First-principles data

Sc6FeAl2 (space group P-62m) | r2SCAN | net magnetic moment μ 0.09 Bohr magnetons per atom
Hg4MnGa2Te8 (space group I-4m2) | r2SCAN+rVV10 | bulk modulus 37 GPa
Eu4In2N (space group I41/amd), (100) surface | r2SCAN | workfunction 2.90 eV
Rb2Cd3SnP4 (space group P-3m1), (0001) surface | r2SCAN+rVV10 | ionisation energy I at the semilocal level 1.49 eV | semi-local DFT electron affinity (EA) 0.90 eV
half-Heusler MgPdSb (space group F-43m) | r2SCAN | atomic volume 20.8 Å3/atom
Mg3CdSe4 (space group P-43m), Tl on Mg's site | the study of a defect (r2SCAN+rVV10, against HSE06's band edges) | defect formation enthalpy at mid-gap EF under the growth conditions most favourable to the defect 0.42 eV
Er3Cu4Ge4 (space group Immm), (011) surface | r2SCAN | workfunction 3.87 eV
NpNiIr (space group Imma) | r2SCAN | E_f -0.58 eV atom⁻¹
Pb8Ti8O23 (space group Pm) | r2SCAN+U | shear modulus G 37 GPa | Young modulus 93 GPa
Sr2Nb2O7 (space group Cmc21) | r2SCAN | net magnetic moment μ 0.00 Bohr magnetons per atom
Fe2NiPt4Cu (space group P4mm) | r2SCAN | E_f -0.25 eV atom⁻¹
CuAu-type In0.5Ga0.5As | r2SCAN+rVV10 | net magnetic moment μ 0.00 Bohr magnetons per atom
La6As5Se (space group C2/m) | PBEsol | crystallographic density Dx 6.29 g/cm^3 | formation energy with respect to competing phases -6 meV/atom | total density of states (TDOS) at EF 0.22 per eV per atom
GaAl2Sb3 (space group Cc) | HSE06 with spin-orbit coupling where it matters, at 300 K | HSE06 density-of-states hole mass mdh 0.49 m0
Pd4Cu5Al (space group P4/mmm), (110) surface | RPBE | CO adsorption energy (RPBE) -0.99 eV
Sr2GdMoO6 (space group P21/c) | r2SCAN+U (remark: the magnetic order is undecided) | highest magnetic moment on any atom 6.82 μB | magnetization 0.49 T | E(lowest non-FM order) − E(FM) -1 meV per magnetic atom